{"compound": "Ti6CN", "space_group": "P-31c", "method": "r2SCAN", "temperature coefficient of resistivity at room temperature [% per K]": 0.40, "resistivity ρ at T = 77 K [μΩ cm]": 28, "8 nm wire resistivity at room temperature along the best of three axes [μΩ cm]": 260, "current-weighted MFP at room temperature [nm]": 1.2, "Drude lifetime τD at room temperature [fs]": 6.3, "electron thermal conductivity ke at room temperature (WF law) [W/m·K]": 3.0}
{"compound": "LiNi2Sn", "space_group": "Fm-3m", "method": "PBEsol with spin–orbit coupling", "temperature coefficient of resistivity at room temperature [% per K]": 0.35, "resistivity ρ at T = 77 K [μΩ cm]": 1.7, "8 nm wire resistivity at room temperature along the best of three axes [μΩ cm]": 20, "current-weighted MFP at room temperature [nm]": 11, "Drude lifetime τD at room temperature [fs]": 13, "electron thermal conductivity ke at room temperature (WF law) [W/m·K]": 82}
{"compound": "antiperovskite Sc3InN", "method": "r2SCAN", "temperature coefficient of resistivity at room temperature [% per K]": 0.42, "resistivity ρ at T = 77 K [μΩ cm]": 1.6, "8 nm wire resistivity at room temperature along the best of three axes [μΩ cm]": 49, "current-weighted MFP at room temperature [nm]": 9.8, "Drude lifetime τD at room temperature [fs]": 26, "electron thermal conductivity ke at room temperature (WF law) [W/m·K]": 34}
{"compound": "Ca2Pt3Zn", "space_group": "R-3m", "method": "r2SCAN", "temperature coefficient of resistivity at room temperature [% per K]": 0.35, "resistivity ρ at T = 77 K [μΩ cm]": 2.8, "8 nm wire resistivity at room temperature along the best of three axes [μΩ cm]": 27, "current-weighted MFP at room temperature [nm]": 14, "Drude lifetime τD at room temperature [fs]": 21, "electron thermal conductivity ke at room temperature (WF law) [W/m·K]": 49}
{"compound": "Y3PdAl3Si2", "space_group": "P-62m", "method": "r2SCAN", "temperature coefficient of resistivity at room temperature [% per K]": 0.38, "resistivity ρ at T = 77 K [μΩ cm]": 6.0, "8 nm wire resistivity at room temperature along the best of three axes [μΩ cm]": 63, "current-weighted MFP at room temperature [nm]": 6.1, "Drude lifetime τD at room temperature [fs]": 10, "electron thermal conductivity ke at room temperature (WF law) [W/m·K]": 15}
{"compound": "TaRh3Al2", "space_group": "P4/mmm", "method": "r2SCAN", "temperature coefficient of resistivity at room temperature [% per K]": 0.35, "resistivity ρ at T = 77 K [μΩ cm]": 1.6, "8 nm wire resistivity at room temperature along the best of three axes [μΩ cm]": 22, "current-weighted MFP at room temperature [nm]": 21, "Drude lifetime τD at room temperature [fs]": 20, "electron thermal conductivity ke at room temperature (WF law) [W/m·K]": 87}
{"compound": "PtAuAl4", "space_group": "P4/mmm", "method": "r2SCAN", "temperature coefficient of resistivity at room temperature [% per K]": 0.38, "resistivity ρ at T = 77 K [μΩ cm]": 0.94, "8 nm wire resistivity at room temperature along the best of three axes [μΩ cm]": 18, "current-weighted MFP at room temperature [nm]": 15, "Drude lifetime τD at room temperature [fs]": 12, "electron thermal conductivity ke at room temperature (WF law) [W/m·K]": 110}
{"compound": "Hf2Zr2C3", "space_group": "C2/m", "method": "r2SCAN", "temperature coefficient of resistivity at room temperature [% per K]": 0.46, "resistivity ρ at T = 77 K [μΩ cm]": 2.1, "8 nm wire resistivity at room temperature along the best of three axes [μΩ cm]": 28, "current-weighted MFP at room temperature [nm]": 8.2, "Drude lifetime τD at room temperature [fs]": 15, "electron thermal conductivity ke at room temperature (WF law) [W/m·K]": 31}
{"compound": "Sr2Ca6Ir", "space_group": "Fm-3m", "method": "r2SCAN", "temperature coefficient of resistivity at room temperature [% per K]": 0.35, "resistivity ρ at T = 77 K [μΩ cm]": 5.1, "8 nm wire resistivity at room temperature along the best of three axes [μΩ cm]": 61, "current-weighted MFP at room temperature [nm]": 13, "Drude lifetime τD at room temperature [fs]": 31, "electron thermal conductivity ke at room temperature (WF law) [W/m·K]": 29}
{"compound": "Ti3P-type Nb3Si", "space_group": "P42/n", "method": "PBEsol", "temperature coefficient of resistivity at room temperature [% per K]": 0.37, "resistivity ρ at T = 77 K [μΩ cm]": 16, "8 nm wire resistivity at room temperature along the best of three axes [μΩ cm]": 140, "current-weighted MFP at room temperature [nm]": 2.7, "Drude lifetime τD at room temperature [fs]": 9.8, "electron thermal conductivity ke at room temperature (WF law) [W/m·K]": 6.6}
{"compound": "A15 Mo3Ga", "method": "r2SCAN", "temperature coefficient of resistivity at room temperature [% per K]": 0.38, "resistivity ρ at T = 77 K [μΩ cm]": 2.9, "8 nm wire resistivity at room temperature along the best of three axes [μΩ cm]": 47, "current-weighted MFP at room temperature [nm]": 5.5, "Drude lifetime τD at room temperature [fs]": 10, "electron thermal conductivity ke at room temperature (WF law) [W/m·K]": 29}
{"compound": "alpha-MgPd3", "space_group": "I4/mmm", "method": "r2SCAN", "temperature coefficient of resistivity at room temperature [% per K]": 0.35, "resistivity ρ at T = 77 K [μΩ cm]": 3.2, "8 nm wire resistivity at room temperature along the best of three axes [μΩ cm]": 34, "current-weighted MFP at room temperature [nm]": 13, "Drude lifetime τD at room temperature [fs]": 15, "electron thermal conductivity ke at room temperature (WF law) [W/m·K]": 42}
{"compound": "HgSb2", "space_group": "P-3m1", "method": "PBEsol with spin–orbit coupling", "temperature coefficient of resistivity at room temperature [% per K]": 0.34, "resistivity ρ at T = 77 K [μΩ cm]": 5.1, "8 nm wire resistivity at room temperature along the best of three axes [μΩ cm]": 43, "current-weighted MFP at room temperature [nm]": 7.5, "Drude lifetime τD at room temperature [fs]": 6.3, "electron thermal conductivity ke at room temperature (WF law) [W/m·K]": 32}
{"compound": "MgRhB", "space_group": "P6222", "method": "r2SCAN", "temperature coefficient of resistivity at room temperature [% per K]": 0.39, "resistivity ρ at T = 77 K [μΩ cm]": 17, "8 nm wire resistivity at room temperature along the best of three axes [μΩ cm]": 150, "current-weighted MFP at room temperature [nm]": 4.0, "Drude lifetime τD at room temperature [fs]": 9.2, "electron thermal conductivity ke at room temperature (WF law) [W/m·K]": 5.8}
{"compound": "SrIrP", "space_group": "P213", "method": "r2SCAN", "temperature coefficient of resistivity at room temperature [% per K]": 0.38, "resistivity ρ at T = 77 K [μΩ cm]": 5.9, "8 nm wire resistivity at room temperature along the best of three axes [μΩ cm]": 73, "current-weighted MFP at room temperature [nm]": 9.6, "Drude lifetime τD at room temperature [fs]": 18, "electron thermal conductivity ke at room temperature (WF law) [W/m·K]": 18}
{"compound": "LiPdIn2", "space_group": "Fm-3m", "method": "r2SCAN", "temperature coefficient of resistivity at room temperature [% per K]": 0.35, "resistivity ρ at T = 77 K [μΩ cm]": 2.0, "8 nm wire resistivity at room temperature along the best of three axes [μΩ cm]": 21, "current-weighted MFP at room temperature [nm]": 14, "Drude lifetime τD at room temperature [fs]": 10, "electron thermal conductivity ke at room temperature (WF law) [W/m·K]": 76}
{"compound": "ThRu", "space_group": "Cmcm", "method": "PBEsol with spin–orbit coupling", "temperature coefficient of resistivity at room temperature [% per K]": 0.35, "resistivity ρ at T = 77 K [μΩ cm]": 6.6, "8 nm wire resistivity at room temperature along the best of three axes [μΩ cm]": 39, "current-weighted MFP at room temperature [nm]": 5.4, "Drude lifetime τD at room temperature [fs]": 11, "electron thermal conductivity ke at room temperature (WF law) [W/m·K]": 22}
{"compound": "Ni3P (trinickel phosphide)", "space_group": "Cmcm", "method": "r2SCAN", "temperature coefficient of resistivity at room temperature [% per K]": 0.38, "resistivity ρ at T = 77 K [μΩ cm]": 1.5, "8 nm wire resistivity at room temperature along the best of three axes [μΩ cm]": 15, "current-weighted MFP at room temperature [nm]": 12, "Drude lifetime τD at room temperature [fs]": 26, "electron thermal conductivity ke at room temperature (WF law) [W/m·K]": 65}
{"compound": "LaIrGe", "space_group": "I41md", "method": "r2SCAN", "temperature coefficient of resistivity at room temperature [% per K]": 0.34, "resistivity ρ at T = 77 K [μΩ cm]": 18, "8 nm wire resistivity at room temperature along the best of three axes [μΩ cm]": 110, "current-weighted MFP at room temperature [nm]": 4.6, "Drude lifetime τD at room temperature [fs]": 11, "electron thermal conductivity ke at room temperature (WF law) [W/m·K]": 8.6}
{"compound": "YCd3", "space_group": "Fm-3m", "method": "r2SCAN", "temperature coefficient of resistivity at room temperature [% per K]": 0.34, "resistivity ρ at T = 77 K [μΩ cm]": 3.1, "8 nm wire resistivity at room temperature along the best of three axes [μΩ cm]": 27, "current-weighted MFP at room temperature [nm]": 11, "Drude lifetime τD at room temperature [fs]": 12, "electron thermal conductivity ke at room temperature (WF law) [W/m·K]": 50}
{"compound": "BaPd", "space_group": "Cmcm", "method": "r2SCAN", "temperature coefficient of resistivity at room temperature [% per K]": 0.34, "resistivity ρ at T = 77 K [μΩ cm]": 8.3, "8 nm wire resistivity at room temperature along the best of three axes [μΩ cm]": 58, "current-weighted MFP at room temperature [nm]": 30, "Drude lifetime τD at room temperature [fs]": 53, "electron thermal conductivity ke at room temperature (WF law) [W/m·K]": 20}
{"compound": "YZr2N3", "space_group": "I4/mmm", "method": "r2SCAN", "temperature coefficient of resistivity at room temperature [% per K]": 0.42, "resistivity ρ at T = 77 K [μΩ cm]": 2.2, "8 nm wire resistivity at room temperature along the best of three axes [μΩ cm]": 32, "current-weighted MFP at room temperature [nm]": 5.2, "Drude lifetime τD at room temperature [fs]": 5.5, "electron thermal conductivity ke at room temperature (WF law) [W/m·K]": 32}
{"compound": "YRh3B2", "space_group": "P6/mmm", "method": "r2SCAN", "temperature coefficient of resistivity at room temperature [% per K]": 0.37, "resistivity ρ at T = 77 K [μΩ cm]": 5.6, "8 nm wire resistivity at room temperature along the best of three axes [μΩ cm]": 18, "current-weighted MFP at room temperature [nm]": 5.0, "Drude lifetime τD at room temperature [fs]": 6.6, "electron thermal conductivity ke at room temperature (WF law) [W/m·K]": 24}
{"compound": "C14 Laves phase ZrRu2", "method": "r2SCAN", "temperature coefficient of resistivity at room temperature [% per K]": 0.36, "resistivity ρ at T = 77 K [μΩ cm]": 19, "8 nm wire resistivity at room temperature along the best of three axes [μΩ cm]": 98, "current-weighted MFP at room temperature [nm]": 1.4, "Drude lifetime τD at room temperature [fs]": 5.1, "electron thermal conductivity ke at room temperature (WF law) [W/m·K]": 6.3}
{"compound": "Pt5TlSi", "space_group": "P4/mmm", "method": "PBEsol with spin–orbit coupling", "temperature coefficient of resistivity at room temperature [% per K]": 0.35, "resistivity ρ at T = 77 K [μΩ cm]": 5.6, "8 nm wire resistivity at room temperature along the best of three axes [μΩ cm]": 38, "current-weighted MFP at room temperature [nm]": 6.5, "Drude lifetime τD at room temperature [fs]": 12, "electron thermal conductivity ke at room temperature (WF law) [W/m·K]": 27}
{"compound": "Y2AgAu3Al4", "space_group": "P-4m2", "method": "r2SCAN", "temperature coefficient of resistivity at room temperature [% per K]": 0.36, "resistivity ρ at T = 77 K [μΩ cm]": 3.0, "8 nm wire resistivity at room temperature along the best of three axes [μΩ cm]": 26, "current-weighted MFP at room temperature [nm]": 7.8, "Drude lifetime τD at room temperature [fs]": 9.9, "electron thermal conductivity ke at room temperature (WF law) [W/m·K]": 44}
{"compound": "Ta3C2", "space_group": "R-3m", "method": "PBEsol with spin–orbit coupling", "temperature coefficient of resistivity at room temperature [% per K]": 0.43, "resistivity ρ at T = 77 K [μΩ cm]": 1.7, "8 nm wire resistivity at room temperature along the best of three axes [μΩ cm]": 21, "current-weighted MFP at room temperature [nm]": 9.8, "Drude lifetime τD at room temperature [fs]": 14, "electron thermal conductivity ke at room temperature (WF law) [W/m·K]": 52}
{"compound": "Al", "space_group": "Fm-3m", "method": "r2SCAN", "temperature coefficient of resistivity at room temperature [% per K]": 0.40, "resistivity ρ at T = 77 K [μΩ cm]": 0.19, "8 nm wire resistivity at room temperature along the best of three axes [μΩ cm]": 9.1, "current-weighted MFP at room temperature [nm]": 27, "Drude lifetime τD at room temperature [fs]": 15, "electron thermal conductivity ke at room temperature (WF law) [W/m·K]": 340}
{"compound": "Ti5Ru4Rh", "space_group": "P4/mmm", "method": "r2SCAN", "temperature coefficient of resistivity at room temperature [% per K]": 0.38, "resistivity ρ at T = 77 K [μΩ cm]": 2.6, "8 nm wire resistivity at room temperature along the best of three axes [μΩ cm]": 37, "current-weighted MFP at room temperature [nm]": 11, "Drude lifetime τD at room temperature [fs]": 15, "electron thermal conductivity ke at room temperature (WF law) [W/m·K]": 35}
{"compound": "IrAl3", "space_group": "P63/mmc", "method": "r2SCAN", "temperature coefficient of resistivity at room temperature [% per K]": 0.37, "resistivity ρ at T = 77 K [μΩ cm]": 4.1, "8 nm wire resistivity at room temperature along the best of three axes [μΩ cm]": 74, "current-weighted MFP at room temperature [nm]": 20, "Drude lifetime τD at room temperature [fs]": 16, "electron thermal conductivity ke at room temperature (WF law) [W/m·K]": 28}
{"compound": "MoSi2-type Hf2Cu", "space_group": "I4/mmm", "method": "r2SCAN", "temperature coefficient of resistivity at room temperature [% per K]": 0.35, "resistivity ρ at T = 77 K [μΩ cm]": 6.0, "8 nm wire resistivity at room temperature along the best of three axes [μΩ cm]": 47, "current-weighted MFP at room temperature [nm]": 7.1, "Drude lifetime τD at room temperature [fs]": 13, "electron thermal conductivity ke at room temperature (WF law) [W/m·K]": 24}
{"compound": "Pd3In7", "space_group": "Im-3m", "method": "r2SCAN", "temperature coefficient of resistivity at room temperature [% per K]": 0.34, "resistivity ρ at T = 77 K [μΩ cm]": 2.7, "8 nm wire resistivity at room temperature along the best of three axes [μΩ cm]": 43, "current-weighted MFP at room temperature [nm]": 17, "Drude lifetime τD at room temperature [fs]": 16, "electron thermal conductivity ke at room temperature (WF law) [W/m·K]": 58}